Computed values

GeLi<sub>2</sub>Se<sub>3</sub> in Amm2, no. 38
functional: DFT (r2SCAN)
cell volume per atom: 22 Å3/atom

BeMgSe<sub>2</sub> in P-4m2, no. 115, temperature: 300, grain: 20
functional: r2SCAN+rVV10
lattice thermal conductivity along [001] at room temperature obtained by solving the BTE with r2SCAN force constants: 20.52 W/(m·K)

CuH<sub>6</sub>Li<sub>2</sub>Pd in Fm-3m, no. 225, spin-orbit: if heavy
functional: r2SCAN with the coupling to phonons
Sommerfeld constant from r2SCAN with any spin-orbit coupling correction included: 5.55 mJ/(mol K²)

Cu<sub>8</sub>Se<sub>11</sub>Si<sub>29</sub> in Pmm2, no. 25, gap: HSE06, wavelength: 365, period: 100, width: 30, height: 150
functional: r2SCAN, with independent particles
film refractive index at 365 nm: 4.26
extinction coefficient k of the film at 365 nm: 1.51